* ScAlSe3 [Ama2], holes: HSE06 + SOC S (900 K, doping 1e+18 cm⁻³) 606 uV/K, S (900 K, doping 1e+19 cm⁻³) 408 uV/K, S (900 K, doping 1e+20 cm⁻³) 217 uV/K, S (900 K, doping 1e+21 cm⁻³) 82 uV/K
* NaSn(C$_{2}$O$_{4}$)F·H$_{2}$O [P$\bar{1}$, no. 2], free carriers (electrons): r2SCAN + SOC (remark: The electrons are so heavy that they may hop rather than move in bands, which the calculation assumes) S (900 K, doping 1e+18 cm⁻³) -775 uV/K, S (900 K, doping 1e+19 cm⁻³) -577 uV/K, S (900 K, doping 1e+20 cm⁻³) -378 uV/K, S (900 K, doping 1e+21 cm⁻³) -174 uV/K
* Ag$_{4}$HfTe$_{4}$ [I$\bar{4}$2m, no. 121], hole-type charge carriers: HSE06 + SOC S (900 K, doping 1e+18 cm⁻³) 694 uV/K, S (900 K, doping 1e+19 cm⁻³) 496 uV/K, S (900 K, doping 1e+20 cm⁻³) 303 uV/K, S (900 K, doping 1e+21 cm⁻³) 137 uV/K
* hafnium tungstate [P2$_{1}$3, no. 198], free carriers (electrons): HSE06 + SOC S (900 K, doping 1e+18 cm⁻³) -778 uV/K, S (900 K, doping 1e+19 cm⁻³) -579 uV/K, S (900 K, doping 1e+20 cm⁻³) -380 uV/K, S (900 K, doping 1e+21 cm⁻³) -176 uV/K
* cesium telluride [Pnma, no. 62], hole-type charge carriers: r2SCAN + SOC S (900 K, doping 1e+18 cm⁻³) 768 uV/K, S (900 K, doping 1e+19 cm⁻³) 569 uV/K, S (900 K, doping 1e+20 cm⁻³) 372 uV/K, S (900 K, doping 1e+21 cm⁻³) 181 uV/K
* Ca$_{2}$Pd$_{2}$Ge [Fdd2, no. 43], free carriers (electrons): r2SCAN + SOC (remark: The undoped crystal's own electrons and holes change the coefficient by 10 μV/K or more up to 10²¹ per cm³ at 300 K, up to 10²¹ at 600 K and up to 10²¹ at 900 K, and the second set's often at heavier doping and lower temperature too. Those values hang on the overlap, and on giving electrons and holes the same relaxation time. HSE06 gives these bands no gap) S (900 K, doping 1e+18 cm⁻³) -1 uV/K, S (900 K, doping 1e+19 cm⁻³) -1 uV/K, S (900 K, doping 1e+20 cm⁻³) -4 uV/K, S (900 K, doping 1e+21 cm⁻³) -24 uV/K
* BaPt$_{2}$S$_{3}$ [P4$_{1}$2$_{1}$2, no. 92], hole-type charge carriers: r2SCAN + SOC (remark: The undoped crystal's own electrons and holes change the coefficient by 10 μV/K or more up to 10¹⁸ per cm³ at 900 K, and the second set's often at heavier doping and lower temperature too. Those values hang on the gap, and on giving electrons and holes the same relaxation time. r2SCAN usually makes a gap too narrow. HSE06 gives these bands a gap of 2.06 eV) S (900 K, doping 1e+18 cm⁻³) 636 uV/K, S (900 K, doping 1e+19 cm⁻³) 540 uV/K, S (900 K, doping 1e+20 cm⁻³) 347 uV/K, S (900 K, doping 1e+21 cm⁻³) 177 uV/K
* Li3TbBi2 [P-3m1], electrons: r2SCAN + SOC (remark: The undoped crystal's own electrons and holes change the coefficient by 10 μV/K or more up to 10²¹ per cm³ at 300 K, up to 10²¹ at 600 K and up to 10²¹ at 900 K, and the second set's often at heavier doping and lower temperature too. Those values hang on the overlap, and on giving electrons and holes the same relaxation time. r2SCAN can close a real gap. In the DFT code and without spin-orbit coupling, HSE06 gives these bands a gap of 0.02 eV) S (900 K, doping 1e+18 cm⁻³) -25 uV/K, S (900 K, doping 1e+19 cm⁻³) -27 uV/K, S (900 K, doping 1e+20 cm⁻³) -40 uV/K, S (900 K, doping 1e+21 cm⁻³) -84 uV/K